Simulation summary

Q: What does r²SCAN+SOC give for the (100) surface plane of BiIn2Au2 in Cmc21, #36 (thickness t = 6.4 Å) (remark: doubtful: it includes the strain energy of another functional's geometry)?
A: The surface energy is 0.54 J/m2.

Q: What does PBEsol give for the (010) surface plane of CoZr2Si in Pmc21, #26 (thickness t = 5.3 Å)?
A: The surface energy is 2.29 J/m2.